In substituting for Ga complexed with a Ga vacancy in hexagonal gallium nitride (total magnetic moment 3 μB for q = 0 and 2 μB for q = -1) was studied in HISS (remark: the spin is unsure; such barriers missed their lab check, and real ones can be far lower), where its Eb (Marcus), electron capture, q = 0 equals 0.84 eV and its activation barrier for capture of a hole at charge -1, Marcus model equals 0.41 eV.
A Si antisite on the C site complexed with O at an interstitial site in 4H-silicon carbide (hexagonal C site, spin moment 0 μB in charge state +2 and 1 μB in charge state +1, metastable in charge state +1) was studied in HISS (remark: one charge is never the lowest (negative U); other motions may carry the capture; the carrier changes its orbital on the way; such barriers missed their lab check, and real ones can be far lower), where its Eb (Marcus), electron capture, q = +2 equals 0.04 eV.
In substituting for Zn complexed with an O vacancy in wurtzite zinc oxide (P63mc, No. 186) (overall spin moment 0 μB when the defect charge is +3, 1 μB when it is +2, metastable arrangement when it is +3) was studied in HSE06 (remark: one charge is never the lowest (negative U); the pair isn't bound at some charges; one vibration describes it poorly; such barriers missed their lab check, and real ones can be far lower), where its Eb (Marcus), electron capture, q = +3 equals 0.17 eV, its classical hole capture barrier at charge +2 from the configuration coordinate diagram equals 0.10 eV and its activation barrier for capture of a hole at charge +2, Marcus model equals 0.10 eV.
N on O's site next to a vacancy of Ga in β-Ga2O3 (C2/m) (on the Ga site with 4 O neighbours at a mean 1.84 Å and the O site with 3 Ga neighbours at a mean 1.87 Å, net spin 1 μB at charge +1 and 2 μB at charge 0, in a metastable form at charge +1) was studied in HSE06 (remark: it has rearranged away from the named sites; the same atoms are lower as another defect; one charge is never the lowest (negative U); one vibration describes it poorly; the host also self-traps holes; from an extrapolated curve; such barriers missed their lab check, and real ones can be far lower), where its activation barrier for capture of a hole at charge 0, Marcus model equals 0.01 eV.
Within HISS, As on Si's site next to interstitial Si in diamond cubic Si (Fd-3m) (net spin 1 μB at charge 0 and 0 μB at charge -1) (remark: it has rearranged away from the named sites; other motions may carry the capture; such barriers missed their lab check, and real ones can be far lower) is found to have an Eb (Marcus), electron capture, q = 0 of 0.11 eV and an activation barrier for capture of a hole at charge -1, Marcus model of 1.36 eV.
Mg on Sn's site in rutile SnO2 (P42/mnm) (net spin 1 μB at charge -1 and 0 μB at charge -2) was studied in r2SCAN (remark: from an extrapolated curve; such barriers missed their lab check, and real ones can be far lower), where its Eb (Marcus), electron capture, q = -1 equals 0.41 eV, its classical hole capture barrier at charge -2 from the configuration coordinate diagram equals 0.03 eV and its activation barrier for capture of a hole at charge -2, Marcus model equals 0.02 eV.
N substituting for O in ordered Hf0.5Zr0.5O2 (Pc, No. 7) (O site, 2 Hf + 2 Zr neighbours at a mean 2.19 Å, net moment 1 μB at charge +6 and 0 μB at charge +5) was studied in HISS (remark: it has rearranged away from the named sites; one charge is never the lowest (negative U); an unsure charge correction; a lower structure may be missing; the host also self-traps holes; from an extrapolated curve; such barriers missed their lab check, and real ones can be far lower), where its activation barrier for capture of a hole at charge +5, Marcus model equals 0.13 eV.
Within HISS, F substituting for O complexed with H at an interstitial site in low quartz (silica) (overall spin moment 0 μB when the defect charge is +2, 1 μB when it is +1, metastable arrangement when it is +1) (remark: one charge is never the lowest (negative U); the pair isn't bound at some charges; the carrier changes its orbital on the way; one vibration describes it poorly; from an extrapolated curve; such barriers missed their lab check, and real ones can be far lower) is found to have an Eb (Marcus), electron capture, q = +2 of 0.03 eV and an activation barrier for capture of a hole at charge +1, Marcus model of 0.73 eV.
W at an interstitial site in alpha-alumina (R-3c, No. 167) (total magnetic moment 1 μB for q = +5 and 0 μB for q = +4) was studied in HSE06 (remark: one charge is never the lowest (negative U); the same atoms are lower as another defect; it has rearranged away from the named sites; a lower electronic state was found; an unsure charge correction; one vibration describes it poorly; such barriers missed their lab check, and real ones can be far lower), where its Eb (Marcus), electron capture, q = +5 equals 1.77 eV, its classical hole capture barrier at charge +4 from the configuration coordinate diagram equals 0.21 eV and its activation barrier for capture of a hole at charge +4, Marcus model equals 0.12 eV.
Within HISS, interstitial C in monoclinic ZrO2 (P21/c) (net spin 0 μB at charge +4 and 1 μB at charge +3, in a metastable form at charge +4) (remark: one charge is never the lowest (negative U); other motions may carry the capture; such barriers missed their lab check, and real ones can be far lower) is found to have an Eb (Marcus), electron capture, q = +4 of 0.04 eV.
Within HISS, Ru substituting for In in zinc-blende indium phosphide (total magnetic moment 1 μB for q = 0 and 2 μB for q = -1) (remark: such barriers missed their lab check, and real ones can be far lower) is found to have an Eb (Marcus), electron capture, q = 0 of 0.04 eV and an activation barrier for capture of a hole at charge -1, Marcus model of 1.26 eV.
C substituting for Si complexed with H at an interstitial site in zinc-blende Si0.5Ge0.5 (alloy with ordered site occupancy, spin-only moment 0 μ_B at charge state +1, 1 μ_B at charge state 0) was studied in HISS (remark: the same atoms are lower as another defect; other motions may carry the capture; such barriers missed their lab check, and real ones can be far lower), where its Eb (Marcus), electron capture, q = +1 equals 1.80 eV.